Within HSE06, lanthanum incorporated on the aluminum sublattice in α-aluminum trifluoride is found to have a distance from the La atom to its nearest neighbour, F (charge +2) of 2.21 Å, a displacement of the La atom from the lattice site (charge +2) of 0.63 Å, a distance from the La atom to its nearest neighbour, F (charge +1) of 2.22 Å, a displacement of the La atom from the lattice site (charge +1) of 0.33 Å, a distance from the La atom to its nearest neighbour, F (charge 0) of 2.21 Å and a displacement of the La atom from the lattice site (charge 0) of 0.25 Å.